Calculated properties

| formula | symmetry | case | theory | remark | result |
|---|---|---|---|---|---|
| Ti3Sn | Pm-3m | K substituting for Ti, 1 in 24 | BEEF-vdW | - | density of states within about 0.4 eV of the Fermi level 1.460 states/eV per atom |
| rhombohedral Y8GeAs3Te4 | R-3m | P replacing Te (P(Te)) (site 1 of 2), site fraction 1/8 | DFT (LDA) | - | density of states within about 0.4 eV of the Fermi level 0.299 states/eV per atom |
| cubic MnAl12 | Im-3 | Co replacing Al (Co(Al)), doped with 8.33% cobalt | MS-PBEl | - | density of states within about 0.4 eV of the Fermi level 0.462 states/eV per atom |
| rhombohedral MoNi2Si3 | R3m | Nb replacing Mo (Nb(Mo)), site fraction 1/4 | hybrid DFT (HSE06) | - | density of states within about 0.4 eV of the Fermi level 0.268 states/eV per atom |
| Mg2RhGa | P63/mmc | Pb substituting for Ga, 1 in 8 | GAM | - | density of states within about 0.4 eV of the Fermi level 0.503 states/eV per atom |
| monoclinic GeSi13C2 | Cm | - | r²SCAN+SOC | - | density of states within about 0.4 eV of the Fermi level 0.083 states/eV per atom |
| CoSi | R-3m | - | MS2 | - | density of states within about 0.4 eV of the Fermi level 0.304 states/eV per atom; spin polarisation near the Fermi level -35.28 %; largest spin moment on one atom 0.950 μB |
| tetragonal Pd9GaSn2 | I4mm | neutral Ga-on-Sn antisite (Ga(Sn)) (site 2 of 2), 24-site supercell | hybrid DFT (HSE06) | - | density of states within about 0.4 eV of the Fermi level 0.197 states/eV per atom |
| tetragonal TaNi5PdAl | P4/mmm | - | DFT-PBEsol | - | density of states within about 0.4 eV of the Fermi level 0.391 states/eV per atom; energy of mixing from TaPd6Al and TaNi6Al in the P4/mmm structure 57.59 meV/atom |
| AuCu2Sn3 | R-3 | - | DFT-PBEsol | - | density of states within about 0.4 eV of the Fermi level 0.327 states/eV per atom |
| monoclinic MgCd2Hg2O5 | C2/m | - | DFT-PBEsol | - | density of states within about 0.4 eV of the Fermi level 0.118 states/eV per atom |
| L10 NiFe | P4/mmm | vanadium replacing Fe, site fraction 1/16 | DFT (r2SCAN) | doubtful | density of states within about 0.4 eV of the Fermi level 0.601 states/eV per atom; spin polarisation near the Fermi level -50.28 %; net spin moment of the cell 50.81 μB; largest spin moment on one atom 2.986 μB |
| monoclinic LaRh | P2_1/m | - | DFT-PBEsol | - | density of states within about 0.4 eV of the Fermi level 0.511 states/eV per atom; shear modulus (Hill average) 20.02 GPa; Young's modulus (Hill average) 55.68 GPa; Poisson's ratio (Hill average) 0.391; longitudinal speed of sound in a polycrystal 3.547 km/s; transverse speed of sound in a polycrystal 1.502 km/s |
| orthorhombic TaPd2 | Immm | - | BEEF-vdW | - | density of states within about 0.4 eV of the Fermi level 0.592 states/eV per atom |
| tetragonal HfNbRh6 | P4/mmm | - | DFT-PBEsol | - | density of states within about 0.4 eV of the Fermi level 0.747 states/eV per atom; energy of mixing from NbRh3 and HfRh3 in the Pm-3m structure -10.81 meV/atom |
| hexagonal Gd2Ni12As7 | P-6 | Y replacing Gd (Y(Gd)) (15-fold site), site fraction 1/4 | DFT-PBEsol | - | density of states within about 0.4 eV of the Fermi level 0.607 states/eV per atom; spin polarisation near the Fermi level -5.98 %; net spin moment of the cell 21.23 μB; largest spin moment on one atom 6.979 μB |